At the DFT-HSE06 level, monoclinic In₄PbPd₆Sn [C2/m, #12] shows a mean atomic volume of 18.1 Å³/atom.